First-principles data

## gaseous RhCp(PMe3), name: (cyclopentadienyl)(trimethylphosphine)rhodium
binary-encounter-Bethe (BEB) theory on G0W0 levels//ωB97X-D3(BJ) results
remark: not checked against measurements; a ground state's spin is unsure
k_ion (Maxwellian electrons, kBT = 2 eV): 3e-15 m³/s
k_ion (Maxwellian electrons, kBT = 3 eV): 1.5e-14 m³/s
k_ion (Maxwellian electrons, kBT = 5 eV): 6.9e-14 m³/s
k_ion (Maxwellian electrons, kBT = 10 eV): 2.9e-13 m³/s

## bare Rh(111), ordered monolayer of the thiol C11H22S (R-SH → RS* + ½ H2, R = undec-10-enyl), 4.6 molecules per nm², 2 per cell
rev-vdW-DF2 results
N_gauche in the tails: 0 per cell
average number of bonds to the surface: 2.5 per molecule
average distance from the adsorbate's S to the surface Rh atoms it is bonded to: 2.40 Å

## clean Ge(111)-2x2, adatom model, reaction Si3H8(g) → Si2H5* + SiH3* (dissociative adsorption; Si2H5 goes to the Ge rest atom and SiH3 to the Ge adatom) at an adatom and the nearest rest atom (bare Ge and bare Ge), 1.66 nm² supercell
transition-state theory on rev-vdW-DF2//r2SCAN+rVV10 results
remark: r2SCAN+rVV10 missed its lab check on barriers
log10 of the reaction rate per free site in s⁻¹ from the gas at 1 Torr and 300 °C: -2.8
log10 of the reaction rate per free site in s⁻¹ from the gas at 1 Torr and 400 °C: -2.2
log10 of the reaction rate per free site in s⁻¹ from the gas at 1 Torr and 500 °C: -1.8
log₁₀ of the first-order rate constant for reaction from the adsorbed state, in s⁻¹, at 300 °C: 4.8
log₁₀ of the first-order rate constant for reaction from the adsorbed state, in s⁻¹, at 400 °C: 5.8
log₁₀ of the first-order rate constant for reaction from the adsorbed state, in s⁻¹, at 500 °C: 6.5

## shorted FeCAP made of (001)-oriented Pca21 HfO2 and Mo(110) electrodes, 8 cation planes thick, bcc Mo strained to fit the film, abrupt single-domain model, polarization counted from cubic fluorite, with 1/2 O added and 1/2 H added for each outermost cation at its top interface
r2SCAN+rVV10 results
remark: not checked against measurements; such voltages were far off in lab checks, mostly with the wrong sign
built-in potential Vbi (n-type Schottky barrier at the top electrode minus that at the bottom, at D = 0): -0.27 V

## amorphous phase of In-Ga-Zn-O with 4:1:1 cation stoichiometry, O atom (bonded to 3 In and 1 Zn; 3.44 Å from the defect) at an O vacancy (charge 0; the missing O was bonded to 4 In; nearest metals In at 1.6 Å, In at 1.9 Å, In at 2.0 Å, In at 2.7 Å and In at 3.6 Å)
HSE06 on r2SCAN geometries results
remark: such values missed their lab check; a learned potential made the glass
¹⁷O quadrupole coupling constant (C_Q): -2.13 MHz

## ZB gallium(III) arsenide, complex formed by a selenium-for-arsenic substitution and an oxygen-for-arsenic substitution, charge +1, spin 1/2, about Cs symmetry, nucleus: As with 4 Ga at 2.43 to 2.46 Å, 6.32 Å from the atom with the most spin
r2SCAN on HSE06 geometries results
remark: this charge is never the stable one; rough, as it's sensitive to the k-mesh
⁷⁵As nuclear quadrupole coupling constant: 18.7 MHz

## one extra Pt atom in 7% F fluorosilicate glass (SiOF), defect charge -1, EF at mid-gap, mean over cells (lowest-energy site in each)
DD-PBE0 on r2SCAN geometries results
remark: not checked against measurements; the glass is a bond-switching model
E_sol (ref. free Pt atom): 1.62 eV

## amorphous phase of In-Ga-Zn-O with 3:1:1 cation stoichiometry, O atom (neighbours Ga at 1.84 Å (which has 4 O), In at 2.12 Å (5 O), In at 2.13 Å (6 O), In at 2.47 Å (6 O); 2.4 Å from the defect) at an O vacancy holding one H (charge +1; as H on metal; the missing O was bonded to 3 In; nearest metals In at 2.0 Å, In at 2.1 Å, In at 2.3 Å, Zn at 2.8 Å and Ga at 3.3 Å)
HSE06 ΔSCF on r2SCAN geometries results
remark: not checked against measurements; a learned potential made the glass; includes a lasting rearrangement of the glass; without the cell's charged background, about 0.2 eV higher per unit of positive charge
ΔEB(O 1s) with respect to the pristine-film O average: 0.48 eV

## the aqueous cleavage of the Si-N bond of SiF3-NHSiH3 (a cluster model of silicon nitride) by water, 1 further explicit water, in pure water, associative path
ωB97M-V/SMD//B3LYP-D4 results
remark: this method missed its lab check; the change with temperature is unreliable; ωB97M-V's Si-N barriers are far below those from measured etch rates
ΔG‡ at 80 °C (maximum rise in G from the reactants or any prior minimum): 66.5 kJ/mol
log10 of the per-bond transition state theory rate in s⁻¹ at 80 °C in pure H2O: 3.0
ΔG‡ at 160 °C (maximum rise in G from the reactants or any prior minimum): 80.5 kJ/mol
log10 of the per-bond transition state theory rate in s⁻¹ at 160 °C in pure H2O: 3.3

## ordered Hf0.5Zr0.5O2 (#7), hafnium vacancy defect, spin-polarized, total moment 1 μB at charge state -3 and 0 μB at charge state -4
DD-r2SCAN results
remark: one charge is never the lowest (negative U); the carrier changes its orbital on the way; such barriers missed their lab check, and real ones can be far lower
Eb,n (classical, CC diagram, q = -3 before capture): 1.04 eV
Marcus-theory energy barrier to electron capture, initial charge -3: 1.00 eV

## O_i point defect near the interface of a-HfO2 on a-In2O3, 1.7 Å into the amorphous HfO2 from interface 2, bonded to 2 In + 1 O at charge +2, bonded to 2 Hf + 1 In at charge -2
HSE06 results
remark: one site in one model; its depth differs with its charge; this method missed its lab check
a_iso (17O, atom with the most spin, q = +1): -54.0 MHz

## gaseous CoFCl(tmeda), name: chlorofluoro(tetramethylethylenediamine)cobalt
G0W0@ωB97X-D3(BJ)//ωB97X-D3(BJ) results
remark: not checked against measurements
binding energy of occupied level 7 counted down from the HOMO, degenerate levels counted once: 9.9 eV
binding energy of occupied level 8 counted down from the HOMO, degenerate levels counted once: 10.2 eV
binding energy of occupied level 9 counted down from the HOMO, degenerate levels counted once: 10.6 eV
binding energy of occupied level 10 counted down from the HOMO, degenerate levels counted once: 10.7 eV
binding energy of occupied level 11 counted down from the HOMO, degenerate levels counted once: 10.8 eV
binding energy of occupied level 12 counted down from the HOMO, degenerate levels counted once: 11.0 eV